Computed values

crystal; case; theory; remark; result
dissociation of adsorbed SiBr2Cl into SiBr2* and Cl* on Si-terminated t-MoSi2(112) (tetragonal); -; RPBE//rev-vdW-DF2; the saddle has no imaginary mode on a rigid slab; forward activation barrier from the adsorbed reactant 0.54 eV
ring cleavage of surface-bound cyclo[CCCHCH(O)CHCH] to give the open-chain species CCHCH(O)CHCHC* on Ru(10-15); -; rev-vdW-DF2; this method missed its lab check; forward activation barrier from the adsorbed reactant 0.86 eV
cleavage of SiICH3* into CH3* and SiI* on PtSi(011) terminated by Si (axis convention b < a < c); -; r²SCAN+rVV10//rev-vdW-DF2; the same calculation in rev-vdW-DF2 missed its lab check; forward activation barrier from the adsorbed reactant 1.18 eV
reaction SiF* → F* + Si* on Si-terminated C54-TiSi2(111) precovered with 8.8 Si per nm²; cell cross-section 1.36 nm^2; RPBE//rev-vdW-DF2; -; "forward activation barrier from the adsorbed reactant 1.16 eV; reverse E_a relative to isolated adsorbed products 1.08 eV; change in apparent activation energy relative to the clean surface, both measured from the gas phase 0.56 eV"
H2(a) → 2 H(a) step on an Al3Ta(110) slab with Al termination; -; r²SCAN+rVV10//rev-vdW-DF2; the same calculation in rev-vdW-DF2 missed its lab check; "forward activation barrier from the adsorbed reactant 1.01 eV; E_TS relative to the gas-phase reactant 0.95 eV"
the reaction SiH3N(CH3)2* → SiH2N(CH3)2* + H* on Mo(110); -; r²SCAN+rVV10//rev-vdW-DF2; "the same calculation in rev-vdW-DF2 missed its lab check; it probably has a faster way to split"; "forward activation barrier from the adsorbed reactant 0.04 eV; E_TS relative to the gas-phase reactant -3.30 eV"
reaction Rh(acac)(CO)2* → Rh(acac)(CO)* + CO* on Rh(111) precovered with 5.1 O per nm²; 1.57 nm² cell, acac: acetylacetonate; rev-vdW-DF2; this method missed its lab check on clean surfaces' barriers; "forward activation barrier from the adsorbed reactant 0.48 eV; E_TS relative to the gas-phase reactant -2.07 eV; change in apparent activation energy relative to the clean surface, both measured from the gas phase 0.97 eV"
the reaction Al(acac)(CH3)2* → Al(CH3)2* + acac* on Al-terminated RuAl(100); acac: acetylacetonate; r²SCAN+rVV10//rev-vdW-DF2; "the same calculation in rev-vdW-DF2 missed its lab check; DFT didn't follow the whole path"; "forward activation barrier from the adsorbed reactant 2.16 eV; E_TS relative to the gas-phase reactant -0.50 eV"
CH3OH* → CH3O* + H* on the Al-terminated θ-CuAl2(001) surface; -; optB88-vdW//rev-vdW-DF2; the same calculation in rev-vdW-DF2 missed its lab check; "forward activation barrier from the adsorbed reactant 0.30 eV; E_TS relative to the gas-phase reactant -0.53 eV"
surface dissociation step SiCl3N(CH3)2* + * → SiCl2N(CH3)2* + Cl* on Co/Si-terminated CoSi2(110); -; RPBE//rev-vdW-DF2; the reactant is unbound in this method, so this means little; forward activation barrier from the adsorbed reactant 0.82 eV
elementary step CHNH* + * → CNH* + H* on W(110); -; RPBE//rev-vdW-DF2; -; forward activation barrier from the adsorbed reactant 1.17 eV
the reaction Rh(CH3C(CH2)CH3)F5* → RhF5* + CH3C(CH2)CH3* on Al/Rh-terminated RhAl(110); -; rev-vdW-DF2; "this method missed its lab check; only an estimate, as no saddle converged"; forward activation barrier from the adsorbed reactant 0.37 eV